Simulation summary

crystal & space group & functional & result \\
\hline
Sn₆Ge₂SSe₅Te₂ & Pm, #6 & rev-vdW-DF2 & mean interatomic distance between germanium and its 3 nearest neighbouring atoms 2.640 angstrom; mean interatomic distance between tin and its 3 nearest neighbouring atoms 2.847 angstrom \\
RbGeCl3 & P21/m & DFT (PBEsol) & mean interatomic distance between germanium and its 3 nearest neighbouring atoms 2.329 angstrom \\
Na4GeO3 & Cc & DFT (PBEsol) & mean interatomic distance between germanium and its 3 nearest neighbouring atoms 1.849 angstrom \\
PbGeSi6C6Sn2 & Pm & DFT (PBE) & mean interatomic distance between germanium and its 3 nearest neighbouring atoms 2.547 angstrom; mean interatomic distance between lead and its 3 nearest neighbouring atoms 2.898 angstrom \\
Sn₄Ge₄SSe₅Te₂ & Pm, #6 & rev-vdW-DF2 & mean interatomic distance between germanium and its 3 nearest neighbouring atoms 2.636 angstrom; mean interatomic distance between tin and its 3 nearest neighbouring atoms 2.848 angstrom \\